[optB88-vdW//r2SCAN+rVV10] bare Ru(0001), reaction MoCl5 → MoCl4* + Cl* at a full inhibitor layer of 3-hexyne (bound by hexyne → C6H9* + ½ H2; 3.2 per nm²), less one molecule per cell,, 1.57 nm² cell (remark: not checked against measurements; its electronic state is in doubt): ΔE, separated reactants → adsorbed products = -3.32 eV
[rev-vdW-DF2] the reaction (EtCp)* + O* → cyclo[C(CHCH3)CHCHCHCH]* + OH* on Ir(211) (remark: not checked against measurements): reaction energy relative to isolated adsorbed species, without coadsorbate interactions = -0.24 eV